Simulation summary

Task: estimate the LAK result for VTiC2 (space group R-3m).
Answer: N(E) within ~0.4 eV of EF 0.383 states/eV per atom

Task: estimate the MS2 result for hcp Ir (space group P63/mmc).
Answer: N(E) within ~0.4 eV of EF 1.223 states/eV per atom

Q: What does optB88-vdW give for Sc2NbVSi4 (space group Pm) (1 + 1 superlattice)?
A: The N(E) within ~0.4 eV of EF is 0.469 states/eV per atom.

Task: estimate the RPBE result for fcc La (space group Fm-3m).
Answer: N(E) within ~0.4 eV of EF 1.700 states/eV per atom, unscreened plasma energy averaged over polarisation directions 4.986 eV and ρ × λ (directional average) 8.684 10⁻¹⁶ Ω m²

Q: What does PBE+D3(BJ) give for ordered Sn0.5Ge0.5Se2 (space group P-3m1, trigonal) (superlattice period 1 + 1)?
A: The N(E) within ~0.4 eV of EF is 0.238 states/eV per atom, the arithmetic mean of the Voigt and Reuss shear moduli is 18.19 GPa, the aggregate Young's modulus Y (VRH) is 46.79 GPa, the elastic tensor component C11 is 104.9 GPa, the elastic tensor component C12 is 35.52 GPa and the elastic tensor component C13 is 22.01 GPa.

Q: What does PW91 give for Al2AsBInPSb2 (space group Pm, monoclinic) (superlattice period 2 + 2)?
A: The N(E) within ~0.4 eV of EF is 0.076 states/eV per atom.

Q: What does PBE give for GeNiPdSi (space group Pm, monoclinic) (superlattice period 1 + 1)?
A: The N(E) within ~0.4 eV of EF is 0.323 states/eV per atom.

Q: What does r2SCAN give for C2NbZr (space group P4/mmm, tetragonal)?
A: The N(E) within ~0.4 eV of EF is 0.292 states/eV per atom.

Q: What does PBE give for As2SSc2SeZr (space group Pmm2, orthorhombic) (superlattice period 2 + 2)?
A: The N(E) within ~0.4 eV of EF is 0.376 states/eV per atom.

Q: What does PW91 give for GeSiTaW (space group Pmm2, orthorhombic) (superlattice period 2 + 2)?
A: The N(E) within ~0.4 eV of EF is 0.470 states/eV per atom.

Task: estimate the PBEsol result for Al2HfSb2V (space group F222, orthorhombic).
Answer: N(E) within ~0.4 eV of EF 0.491 states/eV per atom

Q: What does AM05 give for ordered Ta0.5Nb0.5C (space group P-6m2, hexagonal)?
A: The N(E) within ~0.4 eV of EF is 0.756 states/eV per atom.

Task: estimate the revPBE result for PdPtGeSi (space group Pmc21) (1 + 1 superlattice).
Answer: N(E) within ~0.4 eV of EF 0.258 states/eV per atom

Q: What does PBE give for AgCo6Ir (space group P-3m1, trigonal) (superlattice period 2 + 2)?
A: The N(E) within ~0.4 eV of EF is 1.097 states/eV per atom, the spin polarization ratio near the Fermi energy is -45.60 % and the maximum atom-resolved spin moment is 1.727 μ_B.

Q: What does WC give for SrCaScReO6 (space group F-43m) (1 + 1 superlattice)?
A: The N(E) within ~0.4 eV of EF is 0.385 states/eV per atom.

Q: What does LDA give for Co4AgAuZn2 (space group P2/m) (1 + 1 superlattice)?
A: The N(E) within ~0.4 eV of EF is 1.124 states/eV per atom, the spin polarization ratio near the Fermi energy is -56.99 % and the maximum atom-resolved spin moment is 1.346 μ_B.